## Ru4NiAl5 (P4/mmm)
HSE06 results
DOS within ~0.2 eV of EF: 0.477 states/eV per atom

## Ta4MoCr (P4/mmm), (110) surface plane, 11.2 Å thick
r²SCAN+rVV10 results
DOS within ~0.2 eV of EF: 0.867 states/eV per atom